Calculated properties

Co2Pt3Zn in P4/mmm, No. 123 by r2SCAN => shear modulus G 88.3 GPa, elastic modulus (E) 233 GPa, lateral contraction ratio ν 0.32, crystallographic density Dx 15.6 g/cm3, bulk modulus −V(∂P/∂V) 217 GPa, elastic anisotropy (universal index) 0.91